Simulation summary

LiOCN in R3m
functional: DFT-r2SCAN
volumetric mass density: 1.89 g cm⁻³
cohesion energy: 5.28 eV/atom

Ti$_{3}$Ta$_{2}$V$_{4}$WO$_{20}$ in #8
functional: r2SCAN+U
volumetric mass density: 5.41 g cm⁻³
E$_{hull}$ (compound itself excluded from the hull): 24 meV per atom

CrMoO$_{3}$ in #161
functional: r2SCAN+U
volumetric mass density: 6.00 g cm⁻³
E$_{hull}$ (compound itself excluded from the hull): 34 meV per atom

Ca$_{3}$Mg$_{6}$SnGeSi$_{3}$ in #173
functional: DFT-r2SCAN
volumetric mass density: 2.85 g cm⁻³
E$_{hull}$ (compound itself excluded from the hull): 47 meV per atom
cohesion energy: 3.10 eV/atom

Ti3AlB8 in P6/mmm
functional: DFT-r2SCAN
volumetric mass density: 4.18 g cm⁻³
cohesion energy: 6.42 eV/atom
density of states at the Fermi level: 0.171 per eV per atom

CaHgO$_{2}$ in #166
functional: DFT-r2SCAN
volumetric mass density: 6.56 g cm⁻³
E$_{hull}$ (compound itself excluded from the hull): -110 meV per atom
cohesion energy: 3.98 eV/atom

Fr2GeO3 in C2/m
functional: DFT-r2SCAN
volumetric mass density: 6.62 g cm⁻³
E$_{hull}$ (compound itself excluded from the hull): -62 meV per atom

BaHgBi in #156
functional: DFT-r2SCAN
volumetric mass density: 8.34 g cm⁻³
E$_{hull}$ (compound itself excluded from the hull): 65 meV per atom
cohesion energy: 2.32 eV/atom
density of states at the Fermi level: 0.65 per eV per atom

KLiO$_{2}$ in #194
functional: DFT-r2SCAN
volumetric mass density: 2.54 g cm⁻³
E$_{hull}$ (compound itself excluded from the hull): 86 meV per atom
cohesion energy: 3.34 eV/atom

CaNiCo$_{2}$O$_{6}$ in #12
functional: r2SCAN+rVV10
volumetric mass density: 4.76 g cm⁻³
E$_{hull}$ (compound itself excluded from the hull): -24 meV per atom
cohesion energy: 5.16 eV/atom

Hf4CN3 in P4/mmm
functional: DFT-r2SCAN
volumetric mass density: 13.49 g cm⁻³
E$_{hull}$ (compound itself excluded from the hull): 22 meV per atom
cohesion energy: 7.65 eV/atom
density of states at the Fermi level: 0.27 per eV per atom

3R-molybdenum disulphide
functional: r2SCAN+D4
volumetric mass density: 4.89 g cm⁻³
E$_{hull}$ (compound itself excluded from the hull): -255 meV per atom
lab value: density 5.0098 g/cm³ (3R, single crystal)

Ca$_{3}$Pt$_{2}$Ga$_{2}$ in #57
functional: DFT-r2SCAN
volumetric mass density: 6.90 g cm⁻³
E$_{hull}$ (compound itself excluded from the hull): -32 meV per atom
cohesion energy: 4.26 eV/atom
density of states at the Fermi level: 0.37 per eV per atom

KAsTeS in #9
functional: r2SCAN+rVV10
volumetric mass density: 3.68 g cm⁻³
E$_{hull}$ (compound itself excluded from the hull): 9 meV per atom
cohesion energy: 3.05 eV/atom

OsAl$_{2}$ in #139
functional: DFT-r2SCAN
volumetric mass density: 9.79 g cm⁻³
cohesion energy: 5.73 eV/atom

LiMg$_{2}$Al$_{3}$Te$_{7}$ in #5
functional: DFT-r2SCAN
volumetric mass density: 4.11 g cm⁻³
cohesion energy: 3.23 eV/atom